atomic chlorine adsorbed on the aluminum-terminated (100) surface of NiAl, most favorable site, 1.5 Cl atoms nm⁻² by BEEF-vdW on rescaled rev-vdW-DF2 geometries (remark: the same calculation in rev-vdW-DF2 missed its lab check on pure metals; the clean slab may be magnetic) -> adsorption energy of Cl from gaseous HCl with release of ½ H2(g), negative for exothermic adsorption -2.04 eV